Q: What does r2SCAN+rVV10 give for a full inhibitor layer of butanoic acid (bound by nPrCOOH → C4H7O2* + ½ H2) on bare (0001) face of ruthenium (6.3 molecules per nm² in a 1.57 nm² surface cell)?
A: The diameter of the largest hole left once the weakest-bound molecule is removed is 1.8 Å, the θ_vdW is 1, the diameter of the largest gap in the layer is 0.0 Å and the mean vertical distance from the surface to the molecules' topmost atoms is 6.6 Å.

Task: estimate the r2SCAN+rVV10 result for a full inhibitor layer of ethanethiol (bound by EtSH → C2H5S* + ½ H2) on bare Cu(111) (1.48 nm² cell, 6.1 molecules per nm²).
Answer: diameter of the largest hole left once the weakest-bound molecule is removed 2.8 Å, θ_vdW 0.97, diameter of the largest gap in the layer 0.5 Å and mean vertical distance from the surface to the molecules' topmost atoms 5.3 Å

Task: estimate the r2SCAN+rVV10 result for a full inhibitor layer of bis(dimethylamino)dimethylsilane (bound by SiMe2(NMe2)2 + H* → SiC4H12N* + C2H7N) on amorphous SiO2 with 4.1 OH/nm² (2.1 molecules per nm² in a 1.45 nm² surface cell) (remark: one patch of a glass that a learned potential made; the slab has a lower form).
Answer: diameter of the largest hole left once the weakest-bound molecule is removed 6.1 Å, θ_vdW 0.74, diameter of the largest gap in the layer 4.0 Å and mean vertical distance from the surface to the molecules' topmost atoms 3.8 Å

Task: estimate the r2SCAN+rVV10 result for a full inhibitor layer of N,N-dimethylaniline (bound by PhNMe2 → C8H10N* + ½ H2) on bare (100) face of TiN (2.2 molecules per nm² in a 1.78 nm² surface cell) (remark: its electronic state is in doubt).
Answer: diameter of the largest hole left once the weakest-bound molecule is removed 6.1 Å, θ_vdW 0.90, diameter of the largest gap in the layer 1.2 Å and mean vertical distance from the surface to the molecules' topmost atoms 5.7 Å

Task: estimate the r2SCAN+rVV10 result for a full inhibitor layer of hexafluoroacetylacetone (enol) (bound by Hhfac → C5HO2F6* + ½ H2) on bare (110) face of molybdenum (2.6 molecules per nm² in a 1.54 nm² surface cell).
Answer: diameter of the largest hole left once the weakest-bound molecule is removed 3.6 Å, θ_vdW 0.97, diameter of the largest gap in the layer 1.3 Å and mean vertical distance from the surface to the molecules' topmost atoms 4.6 Å

Task: estimate the r2SCAN+rVV10 result for a full inhibitor layer of 2,2,6,6-tetramethyl-3,5-heptanedione (enol) (bound by Hthd + OH* → C11H19O2* + H2O) on amorphous HfO2 with 6.7 OH/nm² (1.7 molecules per nm² in a 1.19 nm² surface cell) (remark: one patch of a glass that a learned potential made).
Answer: diameter of the largest hole left once the weakest-bound molecule is removed 5.1 Å, θ_vdW 0.89, diameter of the largest gap in the layer 1.5 Å and mean vertical distance from the surface to the molecules' topmost atoms 4.7 Å

Q: What does r2SCAN+rVV10 give for a full inhibitor layer of 2,2,6,6-tetramethyl-3,5-heptanedione (enol) (bound by Hthd → C11H19O2* + ½ H2) on bare W(110) (1.48 nm² cell, 1.3 molecules per nm²) (remark: this form may be reached only by further steps)?
A: The diameter of the largest hole left once the weakest-bound molecule is removed is 7.1 Å, the θ_vdW is 0.74, the diameter of the largest gap in the layer is 3.0 Å and the mean vertical distance from the surface to the molecules' topmost atoms is 5.3 Å.